Computed values

| Formula | Symmetry | Method | Result |
|---|---|---|---|
| PaSBr3 | C2/m | r2SCAN+rVV10 | Pa 6d electron count per atom (filled states) 2.6; Pa 5f electron count per atom (filled states) 1.7; occupied Pa 5f band center relative to the valence band maximum -1.19 eV; S 3p electron count per atom (filled states) 4.2; occupied S 3p band center relative to the valence band maximum -1.33 eV; Br 4p electron count per atom (filled states) 5.1 |
| rubidium tin iodide (Rb₂SnI₅) | No. 8 | r2SCAN+rVV10 | closest Sn–I contact distance 2.85 Å; closest Rb–I contact distance 3.63 Å |